DFT results

When Ho3Al5O12 garnet is calculated with HSE, the volume per atom is 11 Å³ per atom.
We ran r²SCAN+U on Cu23NiO24 (copper nickel oxide) (P-1) and found that its volume per atom is 11 Å³ per atom.
We ran r²SCAN on intermetallic CaRh3Ga2 (P6/mmm) and found that its volume per atom is 17 Å³ per atom.
When La2PtO4 (I4/mmm) (no spin) is calculated with r²SCAN, the volume per atom is 15 Å³ per atom.
When Ti2Nb3Mo4 (I4/mmm) is calculated with r²SCAN, the volume per atom is 16 Å³ per atom.
We ran r²SCAN+rVV10 on CaBi2Te4 (calcium bismuth telluride) (R-3m) and found that its volume per atom is 34 Å³ per atom.
When Nb2CH2 (P-3m1) is calculated with r²SCAN, the volume per atom is 9 Å³ per atom.
We ran r²SCAN on AlTiN2 (P4/mmm) and found that its volume per atom is 9 Å³ per atom.
When TmBiTe3 (thulium bismuth telluride) (R3m) is calculated with r²SCAN+U+rVV10, the volume per atom is 34 Å³ per atom.
We ran r²SCAN+rVV10 on Ba3Pd4Bi4 (Immm) and found that its volume per atom is 29 Å³ per atom.
When ZnBe4Te5 (zinc beryllium telluride) (I-4) is calculated with r²SCAN+rVV10, the volume per atom is 23 Å³ per atom.
When LaScS3 (lanthanum scandium sulfide) (Pnma) is calculated with HSE, the volume per atom is 23 Å³ per atom.
We ran r²SCAN on intermetallic Zr2Ni2Hg (P4/mbm) and found that its volume per atom is 17 Å³ per atom.
We ran HSE on MgZnSnO4 (magnesium zinc tin oxide) (Imma) and found that its volume per atom is 11 Å³ per atom.
When NaTaN2 (sodium tantalum nitride) (I-42d) is calculated with r²SCAN, the volume per atom is 16 Å³ per atom.
We ran r²SCAN+rVV10 on CuTiF6 (P-1) and found that its volume per atom is 12 Å³ per atom.